Computed values

Q: What does rev-vdW-DF2 give for N2O* → N2* + O* on acac-precovered Ru(0001) (2.5 acac/nm²) (1.59 nm² cell, acac: acetylacetonate) (remark: this method missed its lab check on clean surfaces' barriers; the clean surface's value is doubtful; the clean surface's cell may differ in width)?
A: The energy of the transition state less that on the clean surface, both relative to the gas is -0.04 eV.

Task: estimate the rev-vdW-DF2 result for N2O* dissociating to NO* + N* on Rh(111) at 2.5 Me-amd/nm² (1.57 nm² cell, Me-amd: N,N'-dimethylacetamidinate) (remark: this method missed its lab check on clean surfaces' barriers; the clean surface's cell may differ in width).
Answer: energy of the transition state less that on the clean surface, both relative to the gas -0.27 eV